First-principles data

LAK on r2SCAN geometries run on low-density non-crystalline InGaZnO4 (mass density 4.75 g/cm³), In atom (neighbours O at 2.07, 2.11, 2.11, 2.18 and 2.27 Å; nearest metal Zn at 3.28 Å; 3.51 Å from the defect) at an O vacancy holding one H (charge 0; as H on metal; the missing O was bonded to 1 In and 3 Zn; nearest metals Zn at 1.8 Å, Zn at 1.9 Å, In at 2.1 Å, Zn at 2.3 Å and Zn at 3.4 Å) (remark: not checked against measurements; a learned potential made the glass; the isotropic part lacks core polarization; this form is never the stable one in HSE06) finished: isotropic ¹¹⁵In hyperfine coupling = 35.2 MHz, principal ¹¹⁵In hyperfine value (smallest in size) = 34.7 MHz, principal ¹¹⁵In hyperfine value (middle in size) = 34.9 MHz, principal ¹¹⁵In hyperfine value (largest in size) = 36.1 MHz